Calculated properties

Within r²SCAN, La3RhPd intermetallic (P21/c) is found to have a calculated bandgap energy of 0.00 eV. Within HSE06, GaMo4Te4S4 (F-43m) is found to have a calculated bandgap energy of 0.86 eV. LiCaUF8 (I-4) was studied in HSE06, where its calculated bandgap energy equals 3.48 eV. LiMoFeAl intermetallic (F-43m) was studied in HSE06, where its calculated bandgap energy equals 0.00 eV. Pd6CuAl2 intermetallic (Fmmm) was studied in r²SCAN, where its calculated bandgap energy equals 0.00 eV. the radium chloride RaCl2 (Fm-3m) was studied in HSE06, where its calculated bandgap energy equals 6.52 eV. Within HSE06, the rubidium hafnium bromide RbHf2Br9 (P2/c) is found to have a calculated bandgap energy of 4.08 eV. Ca3Ag3SbP2 (P-62m) was studied in HSE06, where its calculated bandgap energy equals 0.10 eV. the silver cobalt fluoride AgCoF4 (Cmmm) was studied in HSE06, where its calculated bandgap energy equals 2.13 eV. Within HSE06, the strontium iridium silver carbide Sr2IrAgC (P4/mmm) is found to have a calculated bandgap energy of 0.00 eV. Within HSE06, the potassium cerium plutonium sulfide K4CePu3S8 (R-3m) is found to have a calculated bandgap energy of 2.37 eV. Within HSE06, the lithium scandium iodide Li3ScI6 (C2) is found to have a calculated bandgap energy of 3.37 eV. Within r²SCAN, the lanthanum manganese germanide LaMnGe3 (I4mm) is found to have a calculated bandgap energy of 0.00 eV. the potassium lithium rhodium hydride K2LiRhH6 (P-3m1) was studied in HSE06, where its calculated bandgap energy equals 4.46 eV. the strontium yttrium bismuth oxide Sr2YBiO6 (Fm-3m) was studied in HSE06, where its calculated bandgap energy equals 4.06 eV. Within r²SCAN, Sr2Ni5Sn4 intermetallic (C2/m) is found to have a calculated bandgap energy of 0.00 eV. Within HSE06, Na2TlBO3 (Pmmn) is found to have a calculated bandgap energy of 3.71 eV. the strontium bismuth sulfide Sr4Bi2S (Cmce) was studied in HSE06, where its calculated bandgap energy equals 1.04 eV. SmMo2O7F (P2/c) was studied in HSE06 (remark: 4f levels left out), where its calculated bandgap energy equals 4.64 eV. Within r²SCAN, V2Mn3CoGa2 intermetallic (R3m) is found to have a calculated bandgap energy of 0.00 eV. the scandium hafnium zirconium nitride Sc3Hf4ZrN8 (R-3m) was studied in r²SCAN, where its calculated bandgap energy equals 0.00 eV. K2Zn2Te2S (C2/m) was studied in HSE06, where its calculated bandgap energy equals 2.45 eV. the sodium zinc bromide Na6ZnBr8 (Fm-3m) was studied in HSE06, where its calculated bandgap energy equals 4.75 eV. the actinium magnesium technetium oxide AcMgTcO6 (P312) was studied in HSE06, where its calculated bandgap energy equals 2.36 eV.